First-principles data

SeS2 (P1), Bi substituting for Se (site 1 of 2), 1 in 12; r²SCAN+D3(BJ); total magnetic moment per cell 0.999 μB; largest local spin magnetic moment μ_spin 0.345 μB
triclinic W3ReSSe7 (No. 1), substitutional Mo impurity at the W site (next to 2 S and 4 Se), 1 in 6; HSE06+D3(BJ) (remark: doubtful: the cells may differ in a second way, such as a distortion that only some of them made, so their differences needn't come from the stated change); mean density of states in a window of roughly ±0.4 eV centred on EF 0.125 states/eV per atom
In4AlSb5 (I-4m2); PET-OMat-S (machine-learned potential); lowest optical phonon frequency at Γ (imaginary shown as negative) 32.86 cm^-1
monoclinic MnFe5Ni6 (No. 12), (100) slab, 12.2 Å film; r²SCAN (remark: doubtful: this method may have relaxed the cell to another structure than the given one); surface energy per unit area 2.20 J/m²
beta-zirconium monosilicide, substitutional Zn impurity at the Si site, 1 in 12; LDA (remark: doubtful: it includes the strain energy of another functional's geometry); energy of substitution 0.98 eV
rhombohedral La2GeI2 (No. 166), two-dimensional crystal, 2 layers; HSE06; IP 5.09 eV
cubic hafnium disulfide (No. 227), (001) slab, 10.2 Å film; PBEsol; calculated min. direct gap 0.672 eV
Zr2AlSi2, (100) film, about 8 Å thick (on the ordered crystal's own axes), with Sn for the outermost Al; MS-PBEl; work function φ 4.12 eV
monoclinic Li6P2Te7Se (No. 6); PET-OMat-S (machine-learned potential); bulk modulus B0 20 GPa
MgNi4P2 (R-3m); SOGGA (remark: doubtful: it includes the strain energy of another functional's geometry); E_form -0.52 eV/atom
Ti2WRu (P4/mmm), (110) surface, 6.5 Å film; PBEsol; surface energy per unit area 2.91 J/m²
hexagonal Ag2In (No. 189), substitutional Cd impurity at the In site (site 1 of 2), 1 in 9; HISS (remark: doubtful: the k-mesh, or the interpolation on it, may be too coarse); mean density of states in a window of roughly ±0.4 eV centred on EF 0.212 states/eV per atom
Al3P2As (Pm), neutral As vacancy (site 1 of 2), 48-atom cell; PBEsol; total magnetic moment per cell 0.999 μB; largest local spin magnetic moment μ_spin 0.064 μB
monoclinic lutetium orthovanadate (No. 13), (001) slab, 7.6 Å film; HSE06; electron affinity (EA) 4.46 eV
CaLa2Cu2O6 (I4/mmm), (101) surface, 11.1 Å film; HSEsol (remark: doubtful: it includes the strain energy of another functional's geometry); surface energy per unit area 1.00 J/m²
triclinic InGa6P7 (No. 1), substitutional Ge impurity at the Ga site (site 2 of 3), 1 in 12; HSE06 (remark: doubtful: it includes the strain energy of another functional's geometry); energy of substitution 2.19 eV
tetragonal Sr8Ag (No. 139), (100) slab, 13.7 Å film; optB88-vdW; work function φ 2.57 eV
CaZn2Al2, (100) film, about 8 Å thick, with Ge for the outermost Al; SOGGA; work function φ 3.90 eV
tetragonal Mn2FeGaC (No. 123), neutral Fe-on-Ga antisite, 30-atom cell; r²SCAN; average nearest-neighbor outward relaxation at the defect site -0.014 Å; maximum host-atom displacement 0.032 Å
rhombohedral LaNiCu2 (No. 160), (11-20) slab, 8.2 Å film; LDA (remark: doubtful: it includes the strain energy of another functional's geometry); surface energy per unit area 1.56 J/m²
MgHgSi2P4 (I-4); LDA; bulk modulus B0 88 GPa
C15 TaV2, substitutional Zn impurity at the vanadium site, 1 in 16; r²SCAN; energy of substitution -0.12 eV
GeSi2C2Sn (Pmm2), B substituting for C (next to 4 Si), 1 in 8; PET-MAD-S 1.6 (machine-learned potential); energy of substitution 0.34 eV
IrSiTe (P21/c), (001) surface, 11.6 Å film; LAK; work function φ 4.56 eV
tetragonal Sc3ZrGa12 (No. 123), substitutional Cd impurity at the Sc site (site 2 of 2), 1 in 6; LDA (remark: doubtful: it includes the strain energy of another functional's geometry); energy of substitution 3.15 eV
hexagonal BaCrS3 (No. 194); HSE06; mean density of states in a window of roughly ±0.2 eV centred on EF 0.124 states/eV per atom; near-EF spin polarization 69.62 %; largest local spin magnetic moment μ_spin 2.385 μB
ScGaN2 (R-3m), neutral Ga-on-Sc antisite, 28-atom cell, from the pure elements; PBEsol; E_form 3.70 eV
Mn2Fe3Co2, (110)-oriented film, about 11 Å thick (on the ordered crystal's own axes), with Pt for the outermost Co; PBEsol (remark: doubtful: the cells may be in different spin or electronic states, so their differences needn't come from the stated change); magnetization M 1.32 Bohr magnetons per atom
tetragonal RuAuZn2 (No. 123); v2-sregTM; mean density of states in a window of roughly ±0.4 eV centred on EF 0.400 states/eV per atom
rhombohedral BiAlO3; r²SCAN; effective mass of electrons 0.40 m0
monoclinic Mn2SCl2 (No. 12), neutral missing S atom, 30-atom cell; r²SCAN+rVV10; total magnetic moment per cell 0.000 μB; largest local spin magnetic moment μ_spin 4.464 μB
rhombohedral Ba2PI (No. 166), (11-20) slab, 7.0 Å film; HSE06; average distance from each atom to its closest neighbor 3.181 Å; geometric slab thickness excluding atomic radii 4.939 Å; min. internuclear distance 2.962 Å